DFT results

ωB97M-V//r²SCAN+rVV10 with a CCSD(T) cluster correction gives the etch step (*O)2SiF2 + H2O(g) → (*O)SiF2(OH) + *OH (H2O breaking the Si-O back bond; once the site has reacted with 1 HF) on OH-terminated a-SiO₂, 4.1 OH/nm² (initial bond lengths at one Si site: Si–F 1.57 and 1.58 Å, Si–O 1.59 and 1.61 Å, cell area 1.45 nm²) (remark: r2SCAN+rVV10 missed its lab check on barriers; one patch of a glass that a learned potential made; one site of one small amorphous model; the surface is metastable, as it has a lower form) an activation energy E_a, referenced to the adsorbed state of 1.43 eV, an apparent activation barrier relative to the separated reactants of 0.77 eV and a reverse barrier of 0.86 eV.
r²SCAN+rVV10 gives the reaction BuSH → SBu* + H* (by S-H scission, with the H going to the surface's O; BuSH = butanethiol) on 0.25 ML O(hcp)/Ru(0001) in the (2×2) phase (1.01 nm² surface unit cell) (remark: this method missed its lab check on barriers) an activation energy E_a referenced to the adsorbed state of 0.52 eV and a ΔE_TS (vs. separated reactants) of -1.38 eV.
HSE06-D3(BJ)//r²SCAN+rVV10 predicts that the reaction EtI → I* + C2H5* (EtI = iodoethane) on amorphous Al₂O₃ film surface with an areal OH density of 7.2/nm² (1.11 nm² surface unit cell) (remark: r2SCAN+rVV10 missed its lab check on barriers; one patch of a glass that a learned potential made; other bonds change too; the slab has a lower form) has an activation energy E_a referenced to the adsorbed state of 1.46 eV and a ΔE_TS (vs. separated reactants) of 0.69 eV.
RPBE//r²SCAN+rVV10 gives the reaction C6H6 → C6H5* + H* (by C-H scission) on clean (110) facet of W (1.13 nm² surface unit cell) (remark: r2SCAN+rVV10 missed its lab check on barriers) an activation energy E_a referenced to the adsorbed state of 0.89 eV and a ΔE_TS (vs. separated reactants) of -0.05 eV.
r²SCAN+rVV10 predicts that the etch step (*Ge)(*GeH)(*Si)SiH + HF(g) → (*Ge)(*GeH)SiHF + *SiH (HF breaking the Si-Si back bond) on (2×1) Si₀.₅Ge₀.₅(100) with one hydrogen atom chemisorbed on each atom of the surface dimers (central Si, starting bonds to H/Si/Ge/Ge = 1.49/2.36/2.40/2.45 Å, dissociation of the 2.36 Å bond, 1.22 nm² per cell) (remark: this method missed its lab check on barriers; one random arrangement of the alloy) has a forward barrier from the adsorbed state of 1.61 eV, a transition state energy E_TS referenced to the free reactants of 1.37 eV, a reverse barrier of 1.99 eV and an overall reaction barrier, taken as the greatest climb from any state to one after it of 1.61 eV.
r²SCAN+rVV10 predicts that the reaction HfCl4 → HfCl3* + Cl* at a full inhibitor layer of butylphosphonic acid (bound by BuPO3H2 → PC4H10O3* + ½ H2; 5.6 per nm²) on bare TiN(100) (1.78 nm² cell) (remark: not checked against measurements; from a constrained structure, not a true saddle; its electronic state is in doubt) has an activation energy E_a referenced to the adsorbed state of 7.58 eV.
HSE06-D3(BJ)//r²SCAN+rVV10 gives the etch step (*Si)2(*SiH)SiH + Cl2(g) → (*Si)(*SiH)SiHCl + *SiCl (Cl2 breaking the Si-Si back bond) on Si(100)-(2×1) surface with every surface dimer terminated by one H per atom (surface unit cell of 1.18 nm²) (remark: r2SCAN+rVV10 missed its lab check on barriers; a lower path may exist; other bonds change too; the saddle covers only part of the step) an activation energy E_a, referenced to the adsorbed state of 0.67 eV, an apparent activation barrier relative to the separated reactants of 0.38 eV, a reverse barrier of 2.51 eV and an overall activation barrier (maximum energy increase from any state to a subsequent one) of 0.67 eV.
rev-vdW-DF2//r²SCAN+rVV10 gives the etch step (*N)2(*NH)TiF + HF(g) + H2O(g) → (*N)2TiF2···*NH2 + H2O(g) (HF adding across the Ti-N back bond (to *NH), with H2O as the proton's relay; Ti in place of the reacting Si atom) on β-Si3N4(0001) with 6.0 NH2 and 6.0 NH per nm² (1.50 nm² cell) (remark: r2SCAN+rVV10 missed its lab check on barriers; a lower path may exist) a forward barrier from the adsorbed state of 0.83 eV, a transition state energy E_TS referenced to the free reactants of -0.38 eV and an E(TS) − E(adsorbed products) of 0.76 eV.
RPBE//r²SCAN+rVV10 gives the reaction Ge-H* + Hf(NMe2)4 → Ge-Hf(NMe2)3* + HNMe2 (ligand exchange on a hydrogen-ended surface) on H-saturated Ge(100)-(2×1) dimer surface, one H per dimer atom (surface cell area 1.28 nm²) (remark: not checked against measurements) an E_a (relative to the adsorbed state) of 0.26 eV, a relative energy of the transition state (zero = separated reactants) of 0.79 eV, a reverse activation barrier measured from the adsorbed final state of 0.03 eV and an overall activation energy, largest rise from any state to a later one, with desorption included of 0.79 eV.
RPBE//r²SCAN+rVV10 gives the reaction O-HfBr3* + H2O → O-HfBr2(OH)* + HBr (co-reactant's ligand exchange; following O-H* + HfBr4 → O-HfBr3* + HBr; the grafted Hf is bonded to two O and one OH of the surface) on monoclinic HfO₂(1̄11) with hydroxyl coverages of 2.3 OH/nm² (terminal) and 2.3 OH/nm² (bridging) (surface cell area 1.31 nm²) (remark: r2SCAN+rVV10 missed its lab check on barriers; a higher saddle may lie on the way; a lower path may exist; other bonds change too; the barrier may be largely the molecule's release from another site) an E_a (relative to the adsorbed state) of 1.58 eV, a relative energy of the transition state (zero = separated reactants) of 0.60 eV, a reverse barrier from an intermediate of 0.81 eV and an overall activation energy, largest rise from any state to a later one, with desorption included of 1.58 eV.
optB88-vdW//r²SCAN+rVV10 gives the reaction Ru(acac)2(CO)2 → Ru(acac)2(CO)* + CO (Ru(acac)2(CO)2 = bis(acetylacetonato)dicarbonylruthenium) on native copper oxide modeled as Cu₂O(100) with 5.6 bridging OH nm⁻² (1.43 nm² surface unit cell) (remark: r2SCAN+rVV10 missed its lab check on barriers) an activation energy E_a referenced to the adsorbed state of 1.54 eV and a ΔE_TS (vs. separated reactants) of 0.38 eV.
r²SCAN+rVV10 gives the reaction SiHCl3(g) → SiHCl2* + Cl* (dissociative adsorption; SiHCl2 goes to the Si atom and Cl to the Sb atom) at the two atoms of one dimer (bare Si and bare Sb) on otherwise hydrogen-covered silicon (001)-(2×1) surface (surface cell area 2.36 nm²) (remark: this method missed its lab check on barriers; a lower path may exist; other bonds change too; the surface rearranged as it relaxed) an E_a from the start of the path of 0.99 eV, a relative energy of the transition state (zero = separated reactants) of 0.62 eV, a reverse barrier of 0.67 eV and an effective energy barrier (largest climb from any state to any later state on the path) of 0.99 eV.
rev-vdW-DF2//r²SCAN+rVV10 predicts that the reaction O-H* + MoOCl4 → O-MoCl4(OH)* on a-MoO₃ with 4.1 OH/nm² (Mo native oxide model) (1.46 nm² surface unit cell) (remark: r2SCAN+rVV10 missed its lab check on barriers; from a constrained structure, not a true saddle; one patch of a glass that a learned potential made) has an activation energy E_a referenced to the adsorbed state of 1.15 eV and a ΔE_TS (vs. separated reactants) of 0.37 eV.
rev-vdW-DF2//r²SCAN+rVV10 gives the reaction P (adatom) + Sb (top layer) → P (top layer) + Sb (adatom) (an adatom's exchange into the top layer) on clean GaSb(110) surface (surface cell area 1.58 nm²) (remark: not checked against measurements; a lower path may exist) an activation energy E_a of 0.57 eV and a reverse barrier of 0.83 eV.
rev-vdW-DF2//r²SCAN+rVV10 gives the reaction Mo(NMe2)4 → C8H23MoN4* + H* (by C-H scission; Mo(NMe2)4 = tetrakis(dimethylamido)molybdenum) on clean (111) facet of Cu (0.88 nm² surface unit cell) (remark: r2SCAN+rVV10 missed its lab check on barriers; crowded by its periodic images) an activation energy E_a referenced to the adsorbed state of 0.74 eV and a ΔE_TS (vs. separated reactants) of -0.46 eV.
r²SCAN+rVV10 predicts that the reaction Si (adatom) + Al (top layer) → Si (top layer) + Al (adatom) (an adatom's exchange into the top layer) on clean AlAs(110) surface (surface cell area 1.36 nm²) (remark: not checked against measurements; a structure isn't fully relaxed) has an activation energy E_a of 1.39 eV and a reverse barrier of 1.38 eV.
r²SCAN+rVV10 predicts that the etch step *TiF + *O + HF(g) + HF(g) → *TiF-F + *O-H + HF(g) (HF splitting its H-F bond over TiF and O, with a second HF as the proton's relay) on fluorinated rutile TiO2(110), with 5.2 terminal F and 5.2 bridging F per nm² (1.15 nm² cell) (remark: not checked against measurements; sensitive to the slab's thickness; the surface is metastable, as it has a lower form) has an activation energy E_a, referenced to the adsorbed state of 1.24 eV, an apparent activation barrier relative to the separated reactants of 0.50 eV and a reverse reaction barrier with the products still adsorbed of 0.30 eV.
HSE06-D3(BJ)//r²SCAN+rVV10 gives the reaction O-H* + O-Hf(NMe2)3* → (O)2Hf(NMe2)2* + HNMe2 (later ligand exchange; following O-H* + Hf(NMe2)4 → O-Hf(NMe2)3* + HNMe2; the grafted Hf is bonded to one O and one OH of the surface) on OH-covered a-InGaZnO₄ with 6.9 OH nm⁻² (surface cell area 1.16 nm²) (remark: r2SCAN+rVV10 missed its lab check on barriers; a lower path may exist; may be largely strain; one patch of a glass that a learned potential made) an activation energy from an intermediate of 0.28 eV.
rev-vdW-DF2//r²SCAN+rVV10 predicts that the reaction WF6 → WF5* + F* (dissociative adsorption) on (110) face of molybdenum with 0.5 monolayer of atomic oxygen in a (2×1) superstructure on threefold-coordinated hollow sites (surface cell area 1.12 nm²) (remark: r2SCAN+rVV10 missed its lab check on barriers; a structure isn't fully relaxed) has an E_a (relative to the adsorbed state) of 0.10 eV, a relative energy of the transition state (zero = separated reactants) of -0.31 eV and an effective energy barrier (largest climb from any state to any later state on the path) of 0.10 eV.
r²SCAN+rVV10 predicts that the reaction AsH3(g) + H* → AsH2* + H2(g) (exchange with a surface group; the molecule's H atom bonds to the surface group's H atom, and the rest of the molecule stays on the surface) at a surface P atom on H:InP(001)-2×2 (one H atom per surface dimer, 1.39 nm² supercell) (remark: not checked against measurements) has an E_a (relative to the adsorbed state) of 1.46 eV, a relative energy of the transition state (zero = separated reactants) of 1.11 eV, a reverse activation barrier measured from the adsorbed final state of 0.81 eV and an overall activation energy, largest rise from any state to a later one, with desorption included of 1.46 eV.
r²SCAN+rVV10 predicts that the reaction CH3Cl(g) → CH3* + Cl* (dissociative adsorption) at two neighbouring top atoms (bare Si and bare Si) on otherwise H-terminated 4H-SiC(0001) (surface cell area 0.98 nm²) (remark: this method missed its lab check on barriers; a spin crossing wasn't calculated) has an E_a (relative to the adsorbed state) of 0.23 eV, a reverse barrier of 4.84 eV and an effective energy barrier (largest climb from any state to any later state on the path) of 0.23 eV.